With RPBE, we obtain for grain boundary diffusion of W in bcc Mo along the Σ5(310)[001] symmetric tilt boundary (remark: the same calculation in r2SCAN missed its lab check) a segregation energy from its most stable site in bulk Mo (negative if bound) of 0.00 eV.